DFT results

| formula | symmetry | system | functional | remark | result |
|---|---|---|---|---|---|
| InSb | Cmcm | - | r2SCAN meta-GGA | - | maximum first-shell bond length around antimony 4.052 angstrom |
| GeHg2PSb3Sn | P1 | 2 GPa | DFT (PBEsol) | - | maximum first-shell bond length around antimony 2.815 angstrom; change in cell volume -3.684 % |
| GaB4As3PSb | P1 | -1% biaxial strain in the (100) plane | r2SCAN meta-GGA | - | maximum first-shell bond length around antimony 2.287 angstrom; ε_⊥ (normal to the (100) plane) 0.408 % |
| GaIn5Sb6 | C222 | - | r2SCAN meta-GGA | - | maximum first-shell bond length around antimony 2.845 angstrom |
| In4GaSb2As3 | Cm | +1% biaxial strain in the (100) plane | r2SCAN meta-GGA | - | maximum first-shell bond length around antimony 2.839 angstrom; ε_⊥ (normal to the (100) plane) -0.623 % |
| CuSn2Sb3 | Cc | at 4 GPa | r2SCAN meta-GGA | - | maximum first-shell bond length around antimony 2.811 angstrom; change in cell volume -6.690 % |
| InGa2P2Sb | Imm2 | +1% biaxial strain in the (010) plane | r2SCAN meta-GGA | - | maximum first-shell bond length around antimony 2.766 angstrom; ε_⊥ (normal to the (010) plane) -0.532 % |
| MgSb4Sr4Zn | Cm | ε_biax = -0.75% in the (001) plane | r2SCAN meta-GGA | - | maximum first-shell bond length around antimony 3.441 angstrom; ε_⊥ (normal to the (001) plane) 0.887 % |
| AuInSb4Sn4 | P2 | -1.5% strain applied along the [001] axis | DFT (PBEsol) | - | maximum first-shell bond length around antimony 3.615 angstrom |
| stibnite antimony sulfide | Pnma | - | r²SCAN+D3(BJ) | - | maximum first-shell bond length around antimony 2.836 angstrom |
| Ga6AlInAs7Sb | Cm | -0.5% uniaxial strain along [001] | r2SCAN meta-GGA | - | maximum first-shell bond length around antimony 2.738 angstrom; average lateral strain 0.113 % |
| Al2B4As3PSb2 | Cm | -1.5% uniaxial strain along [010] | HSE06 hybrid DFT | - | maximum first-shell bond length around antimony 2.278 angstrom; average lateral strain 0.253 % |
| RhSSb | Pmn21 | -0.75% strain applied along the [100] axis | r2SCAN meta-GGA | - | maximum first-shell bond length around antimony 2.562 angstrom; average lateral strain 0.219 % |
| AgCaSb | Pnma | - | HSE06 hybrid DFT | - | maximum first-shell bond length around antimony 3.294 angstrom |
| B8P6SbAs | Amm2 | -3.6% uniaxial strain along [001] | HSE06 hybrid DFT | - | maximum first-shell bond length around antimony 2.170 angstrom; average lateral strain 0.757 % |
| O11Sb4Ta2 | P-1 | ε_biax = -1.5% in the (001) plane | r2SCAN meta-GGA | doubtful: a label or description may not fit the structure that was computed | maximum first-shell bond length around antimony 2.594 angstrom |